Calculated properties

With r2SCAN (VASP), we obtain for He interstitial at the (111) intrinsic stacking fault in cubic aluminium nitride in F-43m (charge 0) (remark: not checked against measurements) an E_seg at the most favorable fault site, negative for attraction to the fault of -0.317 eV.
Calculations on N substituting for P at an intrinsic stacking fault (ISF) on (111) in cubic gallium monophosphide in F-43m (charge 0) with r2SCAN (VASP) (remark: not checked against measurements) yield a segregation energy at the site closest to the fault plane (negative = bound) of 0.033 eV, an E_seg at the most stable site near the fault, negative for binding of 0.008 eV and a change in the fault energy per 1% of sites (of the P sites, estimated for a dilute random solution) of -0.4 mJ/m².
With BEEF-vdW on rescaled rev-vdW-DF2 geometries, we obtain for P in place of one Al atom in the top plane of the Al-terminated NiAl(100) surface (remark: the same calculation in rev-vdW-DF2 missed its lab check on pure metals; metastable, as the impurity lies lower away from the site; reference state: run without spin, though it may be magnetic) a segregation energy E_seg with respect to the same type of site at a depth of 5.7 Å (negative if this site is favoured) of -1.31 eV.
Calculations on substitutional Be on the Zn site at the (11-20) prismatic stacking fault in hexagonal zinc monoxide in P6₃mc (with a shift of 1/2[1-101], charge 0) with HSE06 on r2SCAN geometries (remark: not checked against measurements) yield a segregation energy at the site closest to the fault plane (negative = bound) of 0.031 eV and an E_seg at the most stable site near the fault, negative for binding of -0.105 eV.
With r2SCAN+rVV10 on rescaled rev-vdW-DF2 geometries, we obtain for one phosphorus atom incorporated in delta-phase Ni₂Si at the nickel lattice site 0.7 Å below the (100) surface terminated by nickel (axes b < a < c) (remark: the same calculation in rev-vdW-DF2 missed its lab check on pure metals) a segregation energy E_seg with respect to the same type of site at a depth of 3.8 Å (negative if this site is favoured) of -0.61 eV.
With r²SCAN, we obtain for substitutional In on the Si site at the (111) extrinsic stacking fault in cubic carborundum in F-43m (charge -1) (remark: not checked against measurements) a dopant segregation energy at the site closest to the fault plane, taken from the side of the polar fault with the lower dopant energy, negative values meaning segregation is favored of 0.067 eV and a dopant segregation energy at the most favorable site near the fault, taken from the side of the polar fault with the lower dopant energy, negative values meaning segregation is favored of -0.031 eV.
With RPBE on rescaled rev-vdW-DF2 geometries, we obtain for Si/Ti-terminated C54-TiSi₂(131) with one Ti atom at 0.6 Å depth replaced by B (axes a < b < c, B relaxes off the site) (remark: the same calculation in rev-vdW-DF2 missed its lab check on pure metals; metastable, as a structure with a displaced host atom lies over 1 eV lower; reference state: metastable, as the impurity lies lower away from the site) a segregation energy E_seg with respect to the same type of site at a depth of 4.6 Å (negative if this site is favoured) of -0.91 eV.
With PBEsol on r2SCAN geometries, we obtain for Te on N's site at the I1 stacking fault on (0001) in InN in P63mc (charge +1) (remark: not checked against measurements) a dopant segregation energy at the site closest to the fault plane, taken from the side of the polar fault with the lower dopant energy, negative values meaning segregation is favored of -0.016 eV and a dopant segregation energy at the most favorable site near the fault, taken from the side of the polar fault with the lower dopant energy, negative values meaning segregation is favored of -0.046 eV.
With RPBE on r2SCAN geometries, we obtain for Ti replacing Nb at the peak of the γ-surface path for a 1/2[1-11] displacement on (110) in cubic columbium in Im-3m (remark: not checked against measurements) a segregation energy at the site closest to the fault plane (negative = bound) of -0.106 eV.
With BEEF-vdW on rescaled rev-vdW-DF2 geometries, we obtain for Sb substituting for one Zr atom at a depth of 1.1 Å in Si-terminated ZrSi₂(021) (axes c < a < b, Sb relaxes off the site) (remark: the same calculation in rev-vdW-DF2 missed its lab check on pure metals; reference state: metastable, as a structure with a displaced host atom lies lower) a segregation energy E_seg with respect to the same type of site at a depth of 4.6 Å (negative if this site is favoured) of -2.10 eV.
Calculations on Ti on Ga's site at the prismatic stacking fault on (11-20) in GaN in P63mc (with a shift of 1/2[1-101], charge +1) with PBEsol on r2SCAN geometries (remark: not checked against measurements) yield a segregation energy at the site closest to the fault plane (negative = bound) of -0.107 eV and an E_seg at the most stable site near the fault, negative for binding of -0.100 eV.
Calculations on He interstitial at the (111) intrinsic stacking fault in cubic gallium(III) antimonide in F-43m (charge 0) with r²SCAN (remark: not checked against measurements) yield an E_seg at the most favorable fault site, negative for attraction to the fault of -0.135 eV.